With LDA, we obtain for the (0001) surface plane of rhombohedral MgCu<sub>2</sub>Zn<sub>4</sub> [R-3m, no. 166] (6.2 Å slab) (remark: doubtful: it includes the strain energy of another functional's geometry) a surface energy of 1.25 J/m².
Calculations on an atomically thin sheet of rhombohedral Sn<sub>2</sub>PtS<sub>6</sub> [R-3, no. 148] (1-layer slab) with rev-vdW-DF2 yield a calculated E<sub>gap</sub> of 2.03 eV.
Calculations on Sb<sub>Se</sub> (next to 4 Mg) in rhombohedral Mg<sub>3</sub>Zn<sub>4</sub>S<sub>5</sub>Se<sub>2</sub> [R3m, no. 160] (1 out of 6) with r²SCAN yield a net μ<sub>spin</sub> per cell of 1 μ_B and a maximum spin magnetic moment on a single atom of 0.348 μ_B.
With r2SCAN+rVV10, we obtain for tetragonal HfNi<sub>2</sub>Si<sub>2</sub> [I4/mmm, no. 139] an average DOS within approximately ±0.4 eV of the Fermi level of 0.538 states/eV per atom.
With PBEsol, we obtain for Mg<sub>Fe</sub> in orthorhombic FeB [Cmcm, no. 63] (1 out of 12) a unit cell dimension a of 2.855 Å, a lattice parameter b of 7.427 Å, a unit-cell parameter c of 2.966 Å, an avg. dopant–NN distance (7 neighbors) of 2.243 Å and a per-atom volume change ΔV/V<sub>0</sub> of 1.752 %.
With MACE-MPA-0 (machine-learned potential), we obtain for monoclinic Mg<sub>2</sub>Zn<sub>4</sub>Se<sub>5</sub>Te [Cm, no. 8] a V/N of 25.9 Å³ per atom.
Calculations on the (110) surface plane of tetragonal TiMo<sub>2</sub> [I4/mmm, no. 139] (8.8 Å slab) with r²SCAN yield an average DOS within approximately ±0.2 eV of the Fermi level of 0.866 states/eV per atom.
Calculations on the (11-20) surface of PtCu4Ga [P-3m1] (4.1 Å film) with optB88-vdW (remark: doubtful: it includes the strain energy of another functional's geometry) yield a surface energy of 1.50 J/m².
Calculations on orthorhombic Ba<sub>2</sub>Sr<sub>2</sub>HfTiS<sub>8</sub> [Amm2, no. 38] with HSE06 yield a mean interatomic distance between hafnium and its 6 nearest neighbouring atoms of 2.481 Å.
With r²SCAN, we obtain for a two-dimensional crystal of Mo₂SSeTe₂ [C2/m, No. 12] (2-layer stack) an electron affinity of 3.43 eV.
Calculations on the (100) surface plane of monoclinic Ca<sub>2</sub>CuF<sub>8</sub> [C2/m, no. 12] (8.9 Å slab) with PBEsol+D3(BJ) yield an electron affinity of 6.60 eV.
Calculations on Sc substituting for Hf in HfPdSi [Pnma] (1 in 8) with PBEsol yield a substitutional energy of -0.02 eV.
With OFR2, we obtain for orthorhombic Ta<sub>3</sub>W<sub>2</sub>Mo [Cmmm, no. 65] an average DOS within approximately ±0.4 eV of the Fermi level of 0.778 states/eV per atom.
Calculations on the (010) surface of Sr2CdTeO6 [C2/m] (5.7 Å film) with r2SCAN+D4 yield a surface energy of 1.26 J/m².
Calculations on rhombohedral SrCaNI [R3m, no. 160] with SOGGA11 yield a calculated largest E<sub>g</sub> near the Fermi energy of 2.285 eV and a calculated occupied-unoccupied gap of 2.285 eV.
Calculations on monoclinic K<sub>2</sub>Ir<sub>2</sub>Te<sub>3</sub>Se [Cm, no. 8] with HLE17 (remark: doubtful) yield a conduction-band effective mass of 0.35 m_e.